When B2 YCd [Pm-3m] is calculated with DFT (PBEsol), the room-temperature resistivity is 41 μΩ·cm.
We ran PET-OMat-S (machine-learned potential) on LiNa<sub>2</sub>SbSe<sub>4</sub> [I-4, #82] and found that its wavenumber of the lowest-lying optical phonon at the Brillouin zone centre (negative if imaginary) is 40.70 cm^-1.
We ran HSE06+D3(BJ) on Hf2SnS2Se4 [P3m1] and found that its theoretical band gap E<sub>g</sub> is 0.9 eV.
We ran HSE06+D3 on GaInSeTe [P3m1, #156] (-1.5% biaxial strain in the (0001) plane, other dimensions held) and found that its wavenumber of the lowest-lying optical phonon at the Brillouin zone centre (negative if imaginary) is 12.47 cm^-1.
We ran DFT (PBEsol) on NbLaBa<sub>2</sub>O<sub>6</sub> [R-3, #148] (-0.8% biaxial strain in the (0001) plane) and found that its theoretical band gap E<sub>g</sub> is 3.2 eV.
When Li<sub>3</sub>Tl<sub>2</sub>I<sub>5</sub> [C2/m, #12] is calculated with DFT (PBEsol), the ε(0) is 15.
We ran DFT (r2SCAN) on Al<sub>10</sub>TiNb [P312, #149] and found that its ρ is 3.554 g/cm³, its avg. NN distance r<sub>NN</sub> is 2.785 angstrom, its a is 4.969 angstrom, its unit cell dimension c is 8.972 angstrom and its ⟨d⟩ from the Ti site to its 12 NNs is 2.825 angstrom.
When SnCdCu<sub>2</sub>S<sub>2</sub>Te<sub>2</sub> [Fmm2, #42] (at 2 GPa) is calculated with DFT (r2SCAN) (remark: without LO-TO splitting), the top zone-centre optical mode is 308 cm^-1.
When Al<sub>2</sub>GeTe [I-42d, #122] is calculated with DFT (r2SCAN), the wavenumber of the lowest-lying optical phonon at the Brillouin zone centre (negative if imaginary) is 77.83 cm^-1, the average lattice thermal conductivity at 300 K is 22.62 W/m·K, the basal-plane (⊥ c) lattice thermal conductivity at T = 300 K is 22.80 W/m·K, the κ<sub>L</sub> along the c axis at 300 K is 22.24 W/m·K and the average κ<sub>L</sub> at 300 K (isotopically pure) is 23.86 W/m·K.
When Mo<sub>2</sub>TiTaP<sub>4</sub> [Amm2, #38] is calculated with DFT (r2SCAN), the λ is 0.240 and the 300 K electron mean free path is 8.433 nm.
When MgCsRbBrCl<sub>3</sub> [I4mm, #107] is calculated with vdW-DF2, the energy relative to the composition-weighted average of RbCsMgCl<sub>4</sub> and RbCsMgBr<sub>4</sub> in their I4mm forms is -12.10 meV/atom.
We ran DFT (PBEsol) on Lu<sub>2</sub>SiSe [R-3m, #166] and found that its average volume per atom is 22 Å3/atom.